compound; symmetry; system; functional; average isomer shift relative to EuF3 [mm/s]
orthorhombic Eu2PdH4; Pnma, No. 62; recoil-free γ-ray resonance absorption by europium-151; DFT (r2SCAN); -10.3
triclinic LiEu4Ti3O12; P-1, No. 2; recoil-free γ-ray resonance absorption by europium-151; DFT (r2SCAN); -2.1
Eu2AtBr3; P63mc; 151Eu Mössbauer spectrum; r2SCAN+rVV10; -13.6
trigonal PbEu3I8; P3m1, No. 156; recoil-free γ-ray resonance absorption by europium-151; r2SCAN+rVV10; -13.2
Eu5Ru2O12; C2/m; 151Eu Mössbauer spectrum; DFT (r2SCAN); 1.3
Eu2Ta2O7; Cmcm; 151Eu Mössbauer spectrum; DFT (r2SCAN); -12.1
monoclinic Eu2BN2I; P2_1/m, No. 11; recoil-free γ-ray resonance absorption by europium-151; DFT (r2SCAN); -11.2
monoclinic Eu5SiO4Cl6; C2/c, No. 15; recoil-free γ-ray resonance absorption by europium-151; DFT (r2SCAN); -14.1
orthorhombic Eu3AsSe2; Immm, No. 71; recoil-free γ-ray resonance absorption by europium-151; r2SCAN+rVV10; -8.1
monoclinic NaEu3(SO4)4; Pm, No. 6; recoil-free γ-ray resonance absorption by europium-151; DFT (r2SCAN); -10.5
rhombohedral Eu4N2HBr; R-3m, No. 166; recoil-free γ-ray resonance absorption by europium-151; DFT (r2SCAN); -7.2
monoclinic Eu5Cr2O12; C2/m, No. 12; recoil-free γ-ray resonance absorption by europium-151; DFT (r2SCAN); 1.4